DFT results

Mg2SiSn in I4/mmm was studied in r2SCAN+D3(BJ), where its enthalpy of formation equals 0.05 eV/atom.